{"formula": "Sc2C(0001)/NbP(101) junction", "xc": "r²SCAN+rVV10", "W_sep [J/m^2]": 4.19, "shortest interatomic distance across the interface [angstrom]": 2.51, "Φ(Sc2C) − Φ(NbP) [eV]": -1.33}